According to r²SCAN+D4+SOC, BaITe (010) (space group Immm) (16.2 Å thick) (remark: doubtful: it includes the strain energy of another functional's geometry) has a surface energy σ of 0.19 J/m².

At the vdW-DF-C09 level, CaZn5Zr4 (110) (space group P4/mmm) (9.5 Å thick) (remark: doubtful: it includes the strain energy of another functional's geometry) shows a surface energy σ of 1.86 J/m².

According to TM, CdMgSeTe (010) (space group Cc) (13.2 Å thick) (remark: doubtful: it includes the strain energy of another functional's geometry) has a surface energy σ of 0.37 J/m².

According to SG4, the (100) surface of Ba2HgSbBi (space group Cmc21) (4.9 Å film) (remark: doubtful: it includes the strain energy of another functional's geometry) has a surface energy σ of 0.51 J/m².

At the MACE-MPA-0 (machine-learned potential) level, the (110) surface of ScHfRhCo (space group F-43m) (6.7 Å film) shows a surface energy σ of 1.59 J/m².

At the r²SCAN+rVV10 level, the (100) surface of NiAg2Cu4 (space group I4mm) (4.1 Å film) (remark: doubtful: the cells may differ in a second way, such as a distortion that only some of them made, so their differences needn't come from the stated change) shows a surface energy σ of 1.88 J/m².

At the OFR2 level, Ge3Se4 (110) (space group C2/m) (14.3 Å thick) (remark: doubtful: it includes the strain energy of another functional's geometry) shows a surface energy σ of 0.20 J/m².

At the r²SCAN+rVV10 level, Ga2PSb (11-20) (space group P3m1) (10.2 Å thick) shows a surface energy σ of 0.56 J/m².

At the HSEsol level, N5Sc4Ti (110) (space group I4/mmm) (8.8 Å thick) (remark: doubtful: it includes the strain energy of another functional's geometry) shows a surface energy σ of 1.41 J/m².

At the HSE06 hybrid DFT level, the (101) surface of Ti4SiBi2 (space group I4/mcm) (4.4 Å film) (remark: doubtful: it includes the strain energy of another functional's geometry) shows a surface energy σ of 1.33 J/m².

At the HSE06 hybrid DFT level, Sn3Te (110) (space group P4/mmm) (12.3 Å thick) (remark: doubtful: it includes the strain energy of another functional's geometry) shows a surface energy σ of 0.28 J/m².

According to DFT-LDA, Ca3Ir2Zn3 (001) (space group Cmcm) (7.4 Å thick) (remark: doubtful: it includes the strain energy of another functional's geometry) has a surface energy σ of 1.31 J/m².

At the PET-OMat-S (machine-learned potential) level, CuNiP2Sr2 (11-20) (space group P-6m2) (4.0 Å thick) shows a surface energy σ of 0.85 J/m².

At the HSE06 hybrid DFT level, the (100) surface of In3Al2AsSb4 (space group C2) (19.8 Å film) shows a surface energy σ of 0.70 J/m².

According to DFT (PBEsol), the (11-20) surface of CuCoS2 (space group R-3m) (14.9 Å film) has a surface energy σ of 0.79 J/m².

According to SCAN+rVV10, Bi2Ca3Sb (10-10) (space group P6_3/mcm) (7.2 Å thick) (remark: doubtful: it includes the strain energy of another functional's geometry) has a surface energy σ of 0.73 J/m².

At the EAM (force field) level, the (010) surface of TaW2Mo (space group Immm) (6.7 Å film) shows a surface energy σ of 2.34 J/m².

At the r2SCAN meta-GGA level, Co2Cu3Pt2 (100) (space group C2/m) (10.2 Å thick) shows a surface energy σ of 2.07 J/m².

At the SG4 level, AlHf2Ni4Zn (10-10) (space group P-3m1) (10.5 Å thick) (remark: doubtful: it includes the strain energy of another functional's geometry) shows a surface energy σ of 2.68 J/m².

According to HSE06 hybrid DFT, N6ScZr5 (010) (space group C2/m) (14.5 Å thick) (remark: doubtful: it includes the strain energy of another functional's geometry) has a surface energy σ of 2.98 J/m².

At the HSE12 level, Ga2RuSc6 (10-10) (space group P-62m) (19.8 Å thick) (remark: doubtful: it includes the strain energy of another functional's geometry) shows a surface energy σ of 1.40 J/m².

At the r2SCAN meta-GGA level, AlIn4Mg5 (110) (space group P4/mmm) (8.9 Å thick) shows a surface energy σ of 0.67 J/m².

At the DFT (PBEsol) level, MoPtRh (110) (space group I4mm) (5.8 Å thick) shows a surface energy σ of 2.95 J/m².

According to r²SCAN+rVV10, the (010) surface of ScCoP (space group Pnma) (9.3 Å film) has a surface energy σ of 2.41 J/m².